Computed values

transition-state theory on r2SCAN+rVV10 predicts that H2 adsorbed on a-HfO$_{2}$ (6.7 OH/nm²) after dissociative adsorption of WCl$_{5}$ into WCl$_{4}$* and Cl* (1.19 nm² supercell, gas pressure 10 Pa) (remark: not checked against measurements; one patch of a glass that a learned potential made) has a log10 of the equilibrium fractional coverage of the molecular (non-dissociated) precursor state at 250 °C, ignoring its reactions of -8.2.
transition-state theory on optB88-vdW//r2SCAN+rVV10 gives the reaction Hf(MeCp)2Me2 → Hf(MeCp)Me2* + MeCp* (Hf(MeCp)2Me2 = dimethylbis(methylcyclopentadienyl)hafnium) on bare TiN(100) (1.78 nm² cell, gas at 10 Pa) (remark: r2SCAN+rVV10 missed its lab check on sticking probabilities; the product can fall back, so it assumes a further step that takes 1 s; with estimated vibrations) a log10 of net reaction events per site per second at 150 °C, disregarding competing reactions of -5.5, a log10 of net reaction events per site per second at 250 °C, disregarding competing reactions of -7.3, a log10 of net reaction events per site per second at 350 °C, disregarding competing reactions of -8.7 and a log10 of net reaction events per site per second at 450 °C, disregarding competing reactions of -9.6.